When a (001)-oriented surface of Ti₅O₂ (titanium oxide) (space group No. 15) (10.7 Å film) is calculated with LDA (remark: doubtful: it includes the strain energy of another functional's geometry), the surface energy γ is 2.38 J/m2.
We ran HSE06 on a (100)-oriented surface of YPd₅Al₂ intermetallic (space group No. 139) (6.1 Å film) (remark: doubtful: it includes the strain energy of another functional's geometry) and found that its surface energy γ is 1.52 J/m2.
We ran LDA on a (100)-oriented surface of Y₂IrNi intermetallic (space group No. 11) (5.2 Å film) (remark: doubtful: it includes the strain energy of another functional's geometry) and found that its surface energy γ is 1.34 J/m2.
We ran HSE06 on a (112̄0)-oriented surface of KCaBiI₆ (potassium calcium bismuth iodide) (space group No. 149) (15.8 Å film) and found that its surface energy γ is 0.15 J/m2.
We ran PBEsol on a (100)-oriented surface of NiS₂ (nickel sulfide) (space group No. 58) (4.5 Å film) and found that its surface energy γ is 0.81 J/m2.
We ran HSEsol on a (001)-oriented surface of PtAu₄Ag₄ intermetallic (space group No. 139) (4.1 Å film) (remark: doubtful: it includes the strain energy of another functional's geometry) and found that its surface energy γ is 1.23 J/m2.
When a (100)-oriented surface of MgRh₂Zn₂ intermetallic (space group No. 127) (13.8 Å film) is calculated with HSE06 (remark: doubtful: it includes the strain energy of another functional's geometry), the surface energy γ is 1.46 J/m2.
When HfBa₂OS₃(010) surface (space group No. 71) (7.5 Å film) is calculated with HSE06, the surface energy γ is 0.70 J/m2.